Computed values

compound	space group	system	method	remark	log10 diffusivity (m²/s, T = 100 °C)	log10 diffusivity (m²/s, T = 400 °C)	log10 diffusivity (m²/s, T = 800 °C)	diffusion Ea (local Arrhenius slope, 400 °C) [eV]	log10 of the diffusion pre-exponential factor D0 (m²/s) at 400 °C
orthorhombic TiSi2	Fddd	interstitial argon (Ar_i) diffusion, between jumps Ar replaces a lattice Si and forces it out, transport along [001], where it is fastest, lattice parameters a, b, c in increasing order	RPBE + harmonic transition-state theory on rescaled r2SCAN geometries and vibrations	not checked against measurements; the small cell strains the interstitial, raising its energy; the small cell strains the saddle, raising its energy; one saddle of the network is mostly a move of host atoms, with an assumed prefactor; an unconverged hop may be higher; a lower path may have been missed; most of the impurity would be trapped at vacancies, so a measured diffusivity would be lower	-19.0	-13.9	-11.5	0.85	-7.5
hexagonal NbB2	P6/mmm	interstitial fluorine (F_i) diffusion, direction of maximum diffusivity, which lies in the (001) plane	r2SCAN+rVV10 + harmonic transition-state theory on rescaled r2SCAN geometries and vibrations	not checked against measurements; the real crystal is probably full of vacancies, unlike this ideal one; most of the impurity would be trapped at vacancies, so a measured diffusivity would be lower	-12.7	-10.1	-8.9	0.43	-6.9
hexagonal MoP	P-6m2	interstitial fluorine (F_i) diffusion, along the slowest direction, in the (001) plane	PBEsol + harmonic transition-state theory on rescaled r2SCAN geometries and vibrations	not checked against measurements	-35.7	-22.3	-16.1	2.22	-5.7
Ti2CN	I41/amd	O migration by the interstitial mechanism, at rest O takes a site of N and pushes that atom out, in the slowest direction, within the (001) plane	r2SCAN + harmonic transition-state theory	not checked against measurements; the lowest interstitial has a host atom off its site, which may take a high barrier to reach; in the undisturbed crystal it would dissolve less, bind to vacancies much more strongly and perhaps move faster; most of the impurity would be trapped at vacancies, so a measured diffusivity would be lower; reaching this path from the most stable site may cost more	-31.9	-21.2	-16.2	1.78	-7.9
tetragonal MoSi2	I4/mmm	interstitial boron (B_i) diffusion, along the slowest direction, in the (001) plane	r2SCAN + harmonic transition-state theory	not checked against measurements; most of the impurity would be trapped at vacancies, so a measured diffusivity would be lower	-42.4	-26.2	-18.6	2.70	-5.9
orthorhombic ZrSi2	Cmcm	interstitial fluorine (F_i) diffusion, along [010], the slowest diffusion direction	PBEsol + harmonic transition-state theory on rescaled r2SCAN geometries and vibrations	not checked against measurements; most of the impurity would be trapped at vacancies, so a measured diffusivity would be lower	-22.4	-14.9	-11.5	1.23	-5.7
orthorhombic Ni2Si	Pnma	interstitial phosphorus (P_i) diffusion, kick-out configuration with P in place of Si at the energy minimum, transport along the fastest axis [010]	r2SCAN + harmonic transition-state theory	not checked against measurements; the lowest interstitial has a host atom off its site, which may take a high barrier to reach; in the undisturbed crystal it would dissolve less, bind to vacancies more strongly and perhaps move faster; the small cell strains the saddle, raising its energy; most of the impurity would be trapped at vacancies, so a measured diffusivity would be lower; reaching this path from the most stable site may cost more	-17.6	-12.5	-10.1	0.86	-6.1
tetragonal TiAlN2	I41/amd	interstitial helium (He_i) diffusion, along the slowest direction, in the (001) plane	RPBE + harmonic transition-state theory on rescaled r2SCAN geometries and vibrations	not checked against measurements; most of the impurity would be trapped at vacancies, so a measured diffusivity would be lower	-10.9	-9.1	-8.3	0.28	-7.0